Calculated properties

Fe5Pt4Ni in Pmmm, (110) surface, 8.6 Å film by hybrid DFT (HSE06) (remark: doubtful: it includes the strain energy of another functional's geometry) → γ<sub>surf</sub> 1.7 J m-2